{"compound": "NiCa₂C₂", "space_group": "P3̄m1, trigonal", "system": "V_C (q = 0), cell size N_atoms = 30", "method": "r2SCAN", "density of states within about 0.4 eV of the Fermi level [states/eV per atom]": 0.503}
{"compound": "SrPdSi3", "space_group": "Fmm2", "method": "LDA", "density of states within about 0.4 eV of the Fermi level [states/eV per atom]": 0.321}